Crystal & System & Functional & Remark & Charge transition level ε(+1/0) relative to the VBM at -2% biaxial strain in the (001) plane, most favorable defect orientation [eV] \\
\hline
zinc-blende SiGe & palladium at the silicon position, chemically ordered alloy, most stable configuration at every charge state & HSE06 & the same atoms are lower as another defect; the spin is unsure; a charge isn't stable at this strain; not checked against measurements & -0.043 \\